Relaxed structures from a DFT study of these cases:
- an O vacancy with added H near the interface of amorphous Al2O3 on amorphous SiO2
- an O vacancy near the interface of amorphous Al2O3 on amorphous SiO2

They can include metastable forms and reference structures, such as a clean host or a free molecule. Learned potentials proposed many of the starting structures, and made any amorphous part.

A periodic cell (Al52HO147Si35, net moment 1 μB), relaxed in r2SCAN:
235
Lattice="11 0 0 0 11 0 0 0 24.3453" pbc="T T T"
Al 2.495 2.838 0.05
Al 5.44 1.049 0.085
O 0.942 2.02 0.211
O 3.994 8.939 0.232
O 3.026 6.11 0.31
Si 7.072 7.475 0.259
O 4.117 2.16 0.425
Si 8.844 5.234 0.451
Al 5.947 4.856 0.594
O 2.208 10.597 0.615
Al 0.509 0.387 0.836
Al 10.514 2.914 0.818
O 9.691 1.425 1.24
O 7.607 4.41 1.164
O 6.013 6.59 1.176
Al 9.854 7.788 1.186
O 8.094 8.364 1.211
O 1.83 8.135 1.546
Al 3.724 10.236 1.538
O 5.171 0.233 1.69
O 2.558 3.504 1.722
O 9.494 6.099 1.697
Al 2.373 6.464 1.869
Al 4.146 2.915 2.128
O 5.385 4.101 2.054
O 10.863 3.604 2.406
Al 8.565 1.298 2.575
O 10.529 8.517 2.574
O 0.545 10.898 2.575
Al 7.458 9.126 2.808
Al 1.246 9.241 2.846
O 7.548 10.871 2.764
O 1.184 5.596 2.854
Al 5.393 6.838 2.914
O 7.114 2.3 3.044
Al 7.096 4.153 3.012
Al 10.283 5.201 3.042
O 5.866 8.49 2.985
Al 1.511 3.745 3.127
O 3.049 9.952 3.128
Al 5.951 0.889 3.231
O 3.636 6.58 3.175
O 4.387 1.974 3.6
O 8.718 4.453 3.726
O 6.262 5.609 3.897
Al 0.295 0.899 3.985
O 9.605 1.462 4.013
O 1.527 2.121 4.03
O 8.444 8.412 4.068
O 2.812 4.121 4.319
Al 10.231 7.986 4.305
O 10.251 6.247 4.473
O 1.001 8.559 4.466
Al 3.871 10.331 4.64
O 5.572 10.846 4.647
Al 3.008 5.805 4.719
Al 3.123 2.405 4.969
Al 9.366 2.43 5.478
Al 9.143 5.151 5.451
O 0.267 10.894 5.476
O 3.017 0.592 5.568
O 10.644 3.632 5.622
O 3.545 8.851 5.581
Al 6.165 5.923 5.727
Al 7.778 8.179 5.708
O 4.339 5.756 5.828
O 7.927 6.387 5.855
Al 1.874 8.36 5.944
O 8.251 3.634 6.105
O 1.921 6.594 6.075
O 6.044 7.726 6.14
O 7.957 9.985 6.12
Al 6.492 0.009 6.212
O 9.93 8.421 6.172
Al 9.689 10.4 6.415
Al 1.646 0.18 6.573
O 9.525 1.204 6.724
O 6.52 1.627 6.664
O 3.389 3.067 6.679
Al 4.678 8.524 6.886
O 6.012 4.568 6.996
Al 7.008 3.154 7.192
O 9.946 5.575 7.152
Al 10.731 4.033 7.33
Al 4.278 4.585 7.261
O 1.682 9.548 7.343
O 5.566 9.992 7.25
Al 10.05 7.26 7.544
O 1.263 1.454 7.718
O 1.377 4.3 7.806
Al 1.847 5.992 7.786
O 10.064 10.41 8.2
Al 10.541 1.2 8.297
Al 2.43 2.868 8.264
O 3.508 5.892 8.353
O 9.996 2.923 8.541
H 7.593 5.653 8.535
O 0.585 7.105 8.466
O 3.965 8.771 8.54
O 8.823 8.001 8.628
O 7.218 3.208 9.013
O 4.167 3.628 8.992
Al 2.392 9.395 9.016
Al 5.641 9.65 8.994
Al 8.851 9.672 9.244
Al 7.557 6.974 9.335
O 7.281 10.448 9.295
O 5.012 0.179 9.713
O 6.163 8.024 9.713
Al 8.808 3.067 9.831
Al 5.71 3.671 9.877
O 1.859 2.757 9.971
O 2.423 10.861 10.002
O 10.881 0.95 10.194
Al 3.654 5.393 10.17
O 1.742 5.491 10.257
Al 0.707 6.93 10.264
O 1.882 8.28 10.388
Al 6.612 0.712 10.45
O 5.526 5.298 10.473
O 8.394 1.447 10.649
Al 1.604 1.252 10.841
O 9.327 9.941 10.887
O 9.667 4.072 10.964
O 7.763 6.73 11.083
Al 3.999 10.833 11.107
Si 9.655 0.456 11.181
O 5.914 2.431 11.166
O 3.971 6.922 11.166
O 10.304 7.288 11.153
Al 1.495 3.973 11.318
Al 5.826 6.989 11.267
O 3.29 4.138 11.742
Si 2.916 8.037 11.694
O 5.892 10.919 11.911
O 3.687 9.373 11.979
O 3.108 1.038 12.053
Si 9.019 7.106 12.093
O 0.894 2.346 12.23
O 7.562 3.985 12.368
Si 9.143 4.325 12.487
O 0.866 4.955 12.648
O 9.982 0.742 12.722
Si 6.394 2.964 12.687
O 1.982 7.392 12.828
O 6.01 7.708 12.858
O 9.244 5.816 13.042
O 8.557 8.277 13.106
Si 3.653 4.011 13.339
Si 10.738 2.043 13.365
O 5.258 3.832 13.427
Si 6.101 0.22 13.491
O 6.878 1.665 13.526
O 9.749 3.282 13.535
Si 1.616 5.992 13.603
Si 3.223 1.097 13.695
Si 7.09 8.387 13.835
O 4.65 0.5 14.146
O 3.053 2.668 14.053
O 3.034 5.302 14.096
O 6.858 9.988 14.156
O 2.103 0.157 14.372
O 0.663 6.424 14.806
O 0.138 1.685 14.874
O 7.11 7.705 15.303
Si 1.072 0.564 15.562
O 0.221 10.332 16.117
Si 0.006 6.471 16.258
O 9.801 5.404 16.453
O 10.395 7.942 16.546
O 1.93 1.208 16.747
Si 6.889 7.78 16.9
O 1.164 6.134 17.317
O 5.429 7.167 17.252
Si 10.716 9.333 17.289
O 7.084 9.356 17.38
O 8.172 1.127 17.6
O 7.839 6.691 17.63
O 1.644 3.577 17.734
Si 8.871 5.466 17.786
O 3.146 8.06 17.835
O 8.228 3.96 17.945
Si 1.884 2.038 18.116
O 9.457 9.932 18.081
Si 7.974 10.541 18.114
Si 1.884 5.078 18.284
O 3.461 5.48 18.264
Si 4.224 6.928 18.276
O 0.796 9.098 18.449
Si 8.052 2.47 18.579
O 3.298 1.898 18.893
Si 2.302 8.893 18.919
O 9.797 5.951 19.031
O 0.774 1.344 19.108
O 3.005 10.321 19.068
O 6.56 2.271 19.208
O 7.322 10.762 19.597
O 1.167 5.12 19.744
O 9.108 2.358 19.833
O 4.696 7.157 19.827
Si 3.417 0.626 19.895
Si 6.405 0.98 20.192
Si 10.723 5.608 20.317
O 2.348 8.071 20.313
O 4.911 0.457 20.369
Si 0.814 1.171 20.743
O 2.363 0.841 21.129
O 9.777 4.578 21.131
Si 3.678 7.502 21.057
Si 9.749 2.991 21.198
O 0.308 2.571 21.348
O 10.82 0.08 21.379
O 0.057 6.716 21.408
O 6.792 1.474 21.652
O 4.328 8.703 21.934
O 3.389 6.239 21.993
O 9.888 8.831 22.111
O 8.968 2.499 22.521
Si 0.027 7.778 22.597
Si 10.015 10.352 22.595
O 1.499 8.407 22.845
O 8.535 10.949 22.832
Si 7.833 1.4 22.861
O 2.577 3.997 23.155
Si 3.498 5.306 23.317
Si 4.992 9.242 23.277
O 5.18 10.811 23.275
O 5.062 4.867 23.505
O 6.36 8.412 23.549
O 7.978 6.31 23.896
O 10.763 10.334 24.03
O 10.552 7.279 24.059
O 7.021 1.712 24.22
O 9.92 4.242 24.223
Al 2.167 8.899 24.317

A periodic cell (Al52HO147Si35, charge +3), relaxed in r2SCAN:
235
Lattice="11 0 0 0 11 0 0 0 24.3453" pbc="T T T"
Al 2.411 8.509 0.027
Al 5.362 1.095 0.059
Al 2.479 2.948 0.052
O 2.923 6.422 0.217
Si 7.174 7.515 0.187
O 1.03 2.002 0.355
O 4.047 2.206 0.419
Si 8.968 5.288 0.397
O 4.218 8.799 0.362
Al 6.033 4.87 0.481
O 2.39 10.398 0.58
Al 0.871 0.271 0.754
Al 10.545 2.903 0.839
O 7.694 4.442 1.085
O 6.074 6.623 1.072
O 9.483 1.621 1.187
Al 9.912 7.822 1.233
O 8.144 8.381 1.229
Al 3.853 10.133 1.566
O 5.149 0.336 1.721
O 2.638 3.723 1.71
O 9.488 6.122 1.746
O 1.906 8.123 1.707
Al 2.394 6.443 1.918
O 5.491 4.067 1.966
Al 4.169 2.966 2.082
Al 8.505 1.274 2.491
O 10.909 3.578 2.467
O 0.631 10.978 2.544
O 10.574 8.527 2.652
Al 7.114 4.238 2.848
Al 5.432 6.942 2.753
Al 7.457 9.166 2.77
O 7.469 10.916 2.766
O 1.161 5.63 2.854
O 5.829 8.605 2.89
Al 1.281 9.293 2.901
Al 10.33 5.211 3.023
Al 1.572 3.836 3.111
Al 5.913 0.953 3.25
O 3.731 6.536 3.189
O 3.1 9.987 3.153
O 7.194 2.371 3.283
O 4.386 2.069 3.599
O 8.741 4.345 3.7
O 6.416 5.758 3.674
Al 0.267 1.087 3.854
O 9.501 1.404 4.013
O 1.526 2.248 4.039
O 8.445 8.546 4.089
O 2.836 4.18 4.349
Al 10.24 8.003 4.38
O 10.241 6.207 4.5
O 0.972 8.71 4.591
O 5.576 0.016 4.736
Al 3.883 10.396 4.654
Al 8.574 2.852 4.795
Al 3.259 5.782 4.79
Al 3.112 2.44 4.972
O 0.116 0.247 5.454
O 2.931 0.595 5.538
Al 6.376 5.877 5.459
O 3.577 8.874 5.544
Al 9.148 5.218 5.558
Al 7.892 8.242 5.734
O 9.986 3.545 5.779
O 7.415 4.042 5.766
O 4.667 5.459 5.828
O 7.973 6.46 5.923
O 6.087 7.735 5.931
Al 9.412 0.397 5.977
Al 1.938 8.336 5.963
O 8.1 1.615 6.112
O 2.136 6.574 6.088
O 9.828 8.207 6.189
Al 6.396 0.359 6.327
O 8.047 10.113 6.309
Al 1.54 0.148 6.513
O 3.329 3.081 6.677
Al 4.798 8.562 6.738
O 5.829 1.786 7.136
Al 7.085 2.954 7.161
O 5.665 10.003 7.171
Al 4.24 4.492 7.327
O 1.655 9.529 7.327
Al 10.541 3.898 7.415
O 9.751 5.471 7.357
Al 9.948 7.205 7.635
O 1.368 1.372 7.735
O 1.236 4.181 7.716
O 9.893 0.132 7.764
O 5.972 4.509 7.812
Al 1.789 5.862 7.787
Al 8.618 9.979 8.044
H 6.411 5.318 8.102
Al 2.407 2.807 8.294
O 3.452 5.785 8.32
O 0.554 7.022 8.425
O 4.021 8.702 8.373
O 8.821 8.283 8.549
O 9.997 2.715 8.616
Al 10.927 1.228 8.747
Al 5.569 9.643 8.912
O 7.459 3.1 8.958
Al 2.471 9.329 8.977
O 3.993 3.518 9.059
O 7.314 10.433 9.111
Al 5.772 3.607 9.588
O 5.006 0.112 9.664
O 1.603 2.508 9.947
O 6.194 8.268 9.893
Al 8.849 2.928 10.039
O 2.491 10.75 10.01
Al 7.95 8.466 10.134
Al 3.636 5.184 10.185
O 1.687 5.329 10.18
O 10.934 0.441 10.344
Al 6.623 0.672 10.341
O 5.6 5.184 10.349
Al 0.772 6.837 10.255
O 1.989 8.148 10.269
O 8.457 1.221 10.631
O 5.948 2.347 10.904
O 8.975 9.653 10.931
Al 1.675 1.043 11.01
O 10.152 3.803 10.973
O 7.923 6.883 10.969
O 4.036 6.757 11.096
Al 5.923 6.873 11.137
Al 4.104 10.715 11.142
Si 9.553 0.094 11.226
O 10.414 7.151 11.216
Al 1.275 3.823 11.272
O 3.201 3.986 11.634
Si 2.991 7.881 11.622
O 7.886 3.65 11.781
O 5.94 10.861 11.811
O 3.75 9.217 11.925
O 3.182 0.888 12.104
Si 9.112 6.949 12.136
O 0.881 2.06 12.319
Si 6.518 2.926 12.369
Si 9.406 4.1 12.421
O 1.958 7.209 12.648
O 9.909 0.432 12.748
O 0.817 4.781 12.691
O 6.152 7.622 12.737
O 5.436 3.922 13.033
O 9.167 5.566 12.959
Si 3.785 3.968 13.175
O 8.7 8.064 13.212
O 6.935 1.672 13.302
Si 6.237 0.18 13.39
Si 10.688 1.721 13.409
O 9.711 2.999 13.519
Si 1.637 5.864 13.562
Si 3.389 1.042 13.753
Si 7.171 8.305 13.79
O 3.119 5.236 13.935
O 3.361 2.635 13.996
O 7.068 9.952 13.955
O 4.816 0.387 14.113
O 2.278 0.201 14.526
O 0.707 6.354 14.758
O 0.07 1.402 14.911
O 7.037 7.721 15.271
Si 1.171 0.506 15.685
Si 0.02 6.464 16.219
O 0.514 10.172 16.233
O 9.832 5.381 16.44
O 10.365 7.925 16.462
O 1.852 1.345 16.843
Si 6.894 7.832 16.88
O 1.202 6.228 17.271
O 5.422 7.289 17.259
Si 10.742 9.247 17.313
O 7.132 9.407 17.318
O 8.184 1.182 17.618
O 7.839 6.709 17.556
O 1.696 3.714 17.776
Si 8.871 5.49 17.761
O 3.184 8.268 17.933
O 8.21 3.997 17.967
O 9.5 9.994 17.992
Si 8.008 10.582 18.085
Si 1.876 2.185 18.207
Si 1.911 5.221 18.299
O 3.474 5.651 18.302
Si 4.24 7.092 18.306
Si 8.032 2.509 18.61
O 0.686 8.879 18.556
O 3.311 1.98 18.929
O 9.79 6.022 18.994
Si 2.21 8.96 19.014
O 2.658 10.481 19.215
O 0.758 1.608 19.263
O 6.547 2.265 19.25
O 7.343 10.755 19.573
O 1.184 5.293 19.753
O 9.08 2.426 19.879
O 4.751 7.285 19.855
Si 3.361 0.723 19.951
Si 6.371 0.928 20.168
O 4.872 0.359 20.265
Si 10.717 5.742 20.291
O 2.359 8.138 20.397
Si 0.818 1.294 20.872
O 9.826 4.683 21.119
Si 3.7 7.548 21.058
O 2.406 1.104 21.241
Si 9.645 3.115 21.242
O 10.989 0.025 21.433
O 10.979 6.874 21.387
O 0.116 2.538 21.626
O 6.676 1.346 21.683
O 3.374 6.242 21.927
O 4.311 8.655 22.071
O 9.826 8.92 22.306
O 8.639 2.85 22.491
Si 10.995 7.839 22.652
Si 10.075 10.465 22.662
O 8.675 0.235 22.849
Si 7.752 1.549 22.846
O 1.472 8.415 22.964
O 2.415 4.17 23.241
Si 3.408 5.423 23.297
Si 5.073 9.227 23.327
O 5.105 10.797 23.349
O 6.517 8.501 23.491
O 4.926 4.909 23.571
O 8.049 6.323 23.845
O 10.544 7.228 24.109
O 10.76 10.439 24.131
O 6.911 1.809 24.219
O 10.089 4.298 24.263

A periodic cell (Al52HO147Si35, charge +1), relaxed in r2SCAN:
235
Lattice="11 0 0 0 11 0 0 0 24.3453" pbc="T T T"
Al 2.375 8.474 0.044
Al 5.346 1.033 0.089
Al 2.492 2.917 0.089
O 2.9 6.367 0.217
Si 7.154 7.476 0.214
O 1.033 1.97 0.343
O 4.184 8.752 0.326
Si 8.916 5.22 0.414
O 4.068 2.185 0.457
Al 5.993 4.85 0.545
O 2.367 10.345 0.623
Al 0.858 0.252 0.801
Al 10.532 2.872 0.816
O 9.43 1.605 1.085
O 7.649 4.396 1.105
O 6.071 6.591 1.112
Al 9.887 7.785 1.236
O 8.131 8.355 1.225
Al 3.848 10.04 1.597
O 5.131 0.241 1.707
O 2.629 3.685 1.728
O 9.501 6.078 1.712
O 1.892 8.06 1.712
Al 2.406 6.388 1.943
O 5.433 4.108 2.032
Al 4.163 2.949 2.14
Al 8.464 1.312 2.438
O 10.934 3.577 2.393
O 10.563 8.524 2.626
O 0.619 10.953 2.583
O 7.478 10.893 2.728
Al 5.47 6.869 2.837
Al 7.438 9.152 2.78
Al 7.105 4.168 2.928
O 1.18 5.587 2.896
O 5.815 8.553 2.861
Al 1.272 9.257 2.9
Al 10.326 5.173 3.019
O 7.076 2.316 3.148
Al 1.554 3.775 3.14
Al 5.892 0.88 3.245
O 3.745 6.484 3.194
O 3.075 9.885 3.164
O 4.349 1.978 3.6
O 8.777 4.273 3.651
O 9.527 1.531 3.842
O 6.449 5.705 3.771
Al 0.2 1.024 3.936
O 1.487 2.188 4.07
O 8.412 8.487 4.065
O 2.856 4.107 4.344
O 10.217 6.241 4.434
Al 10.201 8.022 4.356
O 0.959 8.71 4.585
O 5.516 10.825 4.645
Al 3.833 10.278 4.679
Al 3.263 5.721 4.791
Al 8.864 2.834 4.901
Al 3.101 2.361 4.987
O 2.871 0.506 5.523
Al 9.191 5.248 5.545
O 10.98 0.237 5.576
O 10.266 3.683 5.638
Al 6.43 5.827 5.615
O 3.556 8.776 5.599
O 7.633 4.042 5.784
O 4.668 5.424 5.812
Al 7.888 8.296 5.762
O 8.045 6.511 5.925
O 6.081 7.662 6.041
Al 1.892 8.297 5.976
O 2.109 6.529 6.05
O 7.941 10.134 6.135
Al 6.375 0.068 6.226
O 9.861 8.284 6.152
O 8.566 1.758 6.328
Al 9.347 0.189 6.396
Al 1.486 0.125 6.529
O 6.011 1.637 6.727
O 3.339 2.989 6.682
Al 4.739 8.429 6.847
Al 7.114 2.897 7.109
O 5.597 9.891 7.208
Al 10.627 3.889 7.344
Al 4.293 4.418 7.298
O 9.895 5.484 7.281
O 1.62 9.519 7.336
Al 10.003 7.217 7.529
O 1.299 4.171 7.721
O 5.949 4.211 7.685
O 1.363 1.349 7.766
Al 1.827 5.851 7.757
O 9.89 10.909 8.109
Al 2.427 2.806 8.306
O 3.49 5.78 8.274
O 0.61 7.067 8.347
H 7.61 5.77 8.413
O 3.948 8.695 8.458
O 10.056 2.736 8.589
O 8.848 8.116 8.58
Al 10.937 1.23 8.788
O 7.458 2.933 8.958
Al 2.428 9.377 8.995
Al 5.629 9.619 8.951
O 3.946 3.532 9.089
Al 8.843 9.817 9.113
O 7.253 10.503 9.185
Al 7.587 7.051 9.281
Al 5.822 3.708 9.436
O 4.963 0.111 9.637
O 6.157 8.024 9.665
O 1.623 2.593 9.966
Al 8.879 2.935 9.977
O 2.441 10.811 10.033
Al 3.63 5.18 10.132
O 1.664 5.388 10.149
Al 0.715 6.873 10.164
Al 6.575 0.758 10.31
O 5.527 5.206 10.346
O 1.889 8.213 10.302
O 10.994 0.687 10.468
O 8.481 1.301 10.737
O 9.305 9.805 10.793
O 5.907 2.428 10.872
Al 1.694 1.164 11.039
O 10.097 3.857 10.971
O 7.753 6.651 10.993
O 10.288 7.13 11.043
O 3.945 6.778 11.102
Al 4.061 10.762 11.108
Al 5.802 6.887 11.17
Si 9.64 0.255 11.322
Al 1.266 3.911 11.259
O 3.155 4.042 11.649
Si 2.925 7.932 11.61
O 7.819 3.755 11.827
O 5.872 10.948 11.802
O 3.729 9.253 11.88
Si 9.009 6.989 12.005
O 3.18 0.943 12.116
Si 6.454 3.004 12.329
O 0.92 2.2 12.383
Si 9.331 4.189 12.405
O 0.804 4.893 12.659
O 1.935 7.327 12.719
O 6.044 7.7 12.727
O 9.966 0.539 12.862
O 9.189 5.673 12.944
O 5.386 3.993 13.039
O 8.608 8.161 13.033
Si 3.745 4.026 13.174
O 6.863 1.756 13.296
Si 6.186 0.26 13.367
Si 10.718 1.881 13.458
O 9.7 3.124 13.532
Si 1.62 5.942 13.552
Si 7.123 8.387 13.706
Si 3.371 1.102 13.757
O 7.028 10.027 13.926
O 3.342 2.691 14.019
O 3.088 5.293 13.95
O 4.782 0.431 14.146
O 2.238 0.263 14.517
O 0.698 6.391 14.775
O 0.108 1.598 14.976
O 7.06 7.782 15.204
Si 1.15 0.586 15.681
Si 0.005 6.501 16.215
O 0.425 10.262 16.185
O 9.827 5.409 16.446
O 10.353 7.967 16.456
Si 6.893 7.864 16.809
O 1.881 1.317 16.885
O 5.418 7.325 17.211
O 1.174 6.27 17.288
Si 10.732 9.3 17.285
O 7.132 9.435 17.273
O 7.821 6.734 17.508
O 8.178 1.207 17.6
O 1.734 3.736 17.738
Si 8.855 5.524 17.753
O 3.215 8.336 17.924
O 8.2 4.026 17.972
O 9.49 10.014 18.003
Si 7.999 10.603 18.058
Si 1.899 2.215 18.209
Si 1.898 5.246 18.281
O 3.456 5.699 18.269
Si 4.246 7.129 18.278
O 0.711 8.94 18.504
Si 8.028 2.528 18.603
O 3.329 2.004 18.938
O 9.761 6.074 18.991
Si 2.219 8.985 19.014
O 6.544 2.277 19.243
O 0.777 1.678 19.276
O 2.638 10.502 19.288
O 7.325 10.761 19.539
O 1.147 5.27 19.725
O 4.755 7.274 19.83
O 9.079 2.428 19.863
Si 3.362 0.758 19.977
Si 6.371 0.935 20.159
O 4.872 0.37 20.253
Si 10.691 5.75 20.282
O 2.359 8.095 20.356
Si 0.83 1.357 20.886
Si 3.703 7.521 21.046
O 9.771 4.695 21.078
Si 9.613 3.127 21.24
O 2.42 1.183 21.258
O 0.02 0.07 21.416
O 10.988 6.854 21.392
O 0.096 2.585 21.63
O 6.682 1.327 21.668
O 3.386 6.216 21.923
O 4.331 8.644 22.022
O 9.883 8.949 22.228
O 8.595 2.849 22.465
Si 0.017 7.855 22.639
Si 10.108 10.484 22.64
O 8.696 0.234 22.799
Si 7.745 1.528 22.849
O 1.513 8.397 22.925
O 2.455 4.112 23.235
Si 3.417 5.391 23.304
Si 5.057 9.191 23.317
O 5.1 10.764 23.329
O 6.49 8.446 23.499
O 4.944 4.905 23.577
O 8.041 6.295 23.862
O 10.556 7.294 24.095
O 10.792 10.445 24.098
O 6.888 1.755 24.203
O 10.039 4.259 24.225

A periodic cell (Al52HO147Si35, charge +3), relaxed in r2SCAN:
235
Lattice="11 0 0 0 11 0 0 0 24.3453" pbc="T T T"
Al 5.395 1.032 0.083
Al 2.53 2.916 0.085
O 2.911 6.354 0.151
Si 7.172 7.45 0.221
O 4.209 8.732 0.317
O 1.069 1.982 0.37
Si 8.973 5.206 0.448
O 4.094 2.163 0.49
Al 6.072 4.835 0.56
O 2.365 10.316 0.562
Al 0.865 0.242 0.718
Al 10.566 2.863 0.863
O 9.524 1.572 1.232
O 7.722 4.395 1.181
O 6.113 6.578 1.16
Al 9.915 7.79 1.163
O 8.15 8.342 1.22
Al 3.842 10.076 1.513
O 1.88 8.003 1.641
O 5.19 0.203 1.702
O 2.657 3.728 1.731
O 9.605 6.089 1.715
Al 2.426 6.337 1.875
O 5.486 4.114 2.047
Al 4.203 2.975 2.133
O 10.956 3.627 2.436
O 0.655 10.9 2.494
Al 8.537 1.316 2.576
O 10.56 8.539 2.561
Al 7.494 9.122 2.779
Al 1.306 9.221 2.798
O 7.552 10.868 2.795
Al 5.481 6.803 2.867
Al 7.162 4.14 2.991
O 5.917 8.462 3.043
O 7.114 2.301 3.135
Al 10.345 5.198 3.084
O 1.294 5.604 3.06
O 3.739 6.483 3.115
O 3.113 9.896 3.113
Al 5.96 0.88 3.211
Al 1.575 3.731 3.16
O 4.402 1.984 3.589
O 8.777 4.43 3.752
Al 0.316 0.888 3.887
O 6.349 5.613 3.917
O 9.627 1.441 4.005
O 1.557 2.1 4.037
O 8.478 8.438 4.074
Al 10.258 8.001 4.266
O 2.867 4.07 4.374
O 10.256 6.264 4.529
O 1.011 8.593 4.453
Al 3.006 5.781 4.638
Al 3.906 10.321 4.604
O 5.589 10.881 4.67
Al 3.17 2.369 4.958
Al 9.383 2.456 5.423
Al 9.131 5.144 5.443
O 0.266 10.905 5.426
O 3.049 0.565 5.562
O 10.622 3.692 5.643
O 3.571 8.842 5.563
Al 6.178 5.951 5.707
Al 7.801 8.21 5.692
O 4.353 5.745 5.784
O 7.958 6.412 5.928
Al 1.898 8.367 5.893
O 1.942 6.61 6.046
O 8.225 3.623 6.082
O 7.963 10.016 6.143
Al 6.493 0.053 6.217
O 6.08 7.731 6.21
O 9.941 8.44 6.17
Al 9.705 10.437 6.35
Al 1.644 0.173 6.508
O 9.556 1.246 6.712
O 3.447 3.042 6.704
O 6.496 1.636 6.81
Al 4.694 8.554 6.854
O 6.054 4.678 7.1
Al 6.997 3.197 7.186
Al 4.287 4.609 7.222
O 5.56 10.022 7.239
Al 10.716 4.021 7.348
O 9.84 5.527 7.319
O 1.693 9.544 7.305
Al 10.052 7.241 7.479
O 1.29 1.43 7.691
Al 1.849 5.974 7.711
O 1.377 4.284 7.777
O 10.072 10.404 8.144
Al 2.44 2.854 8.239
Al 10.579 1.184 8.265
O 3.496 5.913 8.305
O 0.601 7.105 8.398
O 3.965 8.772 8.504
O 10.03 2.908 8.597
O 8.75 7.963 8.555
O 7.253 3.326 9.02
O 4.154 3.675 9.018
Al 2.395 9.401 8.975
Al 5.583 9.701 8.965
Al 8.834 9.697 9.145
O 7.254 10.429 9.298
Al 7.488 7.151 9.391
O 4.984 0.192 9.727
O 6.091 8.056 9.741
Al 8.778 2.962 9.8
Al 5.704 3.675 9.876
O 1.883 2.716 9.955
O 2.429 10.835 9.99
Al 3.644 5.356 10.092
O 10.893 0.908 10.16
O 1.736 5.434 10.211
Al 0.766 6.908 10.192
O 1.88 8.273 10.329
O 5.576 5.346 10.365
Al 6.583 0.678 10.476
O 8.409 1.404 10.639
H 9.997 4.958 10.651
Al 1.616 1.213 10.837
O 9.357 9.87 10.788
O 9.587 4.13 10.967
O 7.783 6.608 10.987
O 10.268 7.022 11.008
Si 9.686 0.377 11.145
O 5.923 2.419 11.139
O 3.925 6.861 11.144
Al 3.993 10.806 11.142
Al 1.581 3.914 11.323
Al 5.737 6.958 11.279
O 3.339 4.123 11.719
Si 2.88 7.999 11.665
O 3.698 9.304 11.945
O 5.857 10.899 11.916
Si 9.019 7.056 12.035
O 3.074 0.98 12.084
O 0.875 2.305 12.197
O 7.556 3.933 12.331
Si 9.078 4.299 12.636
O 0.819 4.896 12.581
O 10.005 0.652 12.681
Si 6.365 2.929 12.689
O 1.873 7.34 12.717
O 6.059 7.659 12.82
O 8.569 8.274 12.962
O 9.202 5.809 13.055
Si 3.655 4.017 13.342
Si 10.757 1.943 13.36
O 5.268 3.848 13.408
Si 6.099 0.192 13.504
O 6.882 1.638 13.498
O 9.733 3.175 13.499
Si 1.537 5.957 13.563
Si 3.217 1.081 13.739
Si 7.133 8.362 13.804
O 3.061 2.668 14.027
O 2.982 5.31 14.035
O 6.897 9.96 14.097
O 4.659 0.492 14.152
O 2.122 0.162 14.451
O 0.548 6.398 14.715
O 0.119 1.618 14.864
O 7.203 7.682 15.247
Si 1.072 0.557 15.647
Si 10.94 6.49 16.213
O 0.268 10.297 16.174
O 9.76 5.398 16.411
O 10.309 7.958 16.462
O 1.857 1.297 16.807
Si 6.918 7.817 16.855
O 5.415 7.297 17.135
O 1.166 6.223 17.203
Si 10.691 9.284 17.309
O 7.138 9.394 17.284
O 8.184 1.152 17.612
O 7.794 6.685 17.596
O 1.738 3.709 17.66
Si 8.839 5.47 17.765
O 8.196 3.971 17.948
O 3.223 8.304 17.869
Si 1.892 2.191 18.147
O 9.47 9.949 18.098
Si 7.987 10.562 18.103
Si 1.907 5.216 18.215
O 3.462 5.673 18.192
Si 4.254 7.1 18.223
O 0.737 8.907 18.455
Si 8.023 2.484 18.604
O 3.322 1.973 18.869
O 9.801 6.01 18.953
Si 2.244 8.96 18.971
O 0.76 1.667 19.206
O 6.531 2.248 19.223
O 2.649 10.483 19.208
O 7.295 10.735 19.568
O 1.183 5.245 19.67
O 4.782 7.251 19.768
Si 3.35 0.737 19.925
O 9.069 2.411 19.864
Si 6.345 0.926 20.164
Si 10.732 5.717 20.249
O 4.849 0.361 20.254
O 2.403 8.085 20.321
Si 0.809 1.329 20.815
Si 3.75 7.504 21.002
O 9.817 4.679 21.071
O 2.393 1.146 21.193
Si 9.629 3.115 21.229
O 10.975 0.043 21.308
O 0.025 6.854 21.323
O 0.107 2.551 21.598
O 6.651 1.358 21.666
O 3.458 6.189 21.88
O 4.369 8.621 21.999
O 9.877 8.927 22.182
O 8.617 2.848 22.462
Si 0.027 7.846 22.576
Si 10.089 10.474 22.556
O 8.678 0.224 22.746
Si 7.748 1.534 22.819
O 1.52 8.386 22.881
O 2.537 4.079 23.206
Si 3.486 5.367 23.26
Si 5.087 9.168 23.3
O 5.126 10.742 23.347
O 6.51 8.406 23.496
O 5.009 4.912 23.601
O 8.056 6.25 23.898
O 10.555 7.266 24.027
O 10.793 10.473 24.006
O 6.927 1.765 24.198
O 10.074 4.226 24.249
Al 2.412 8.405 24.326
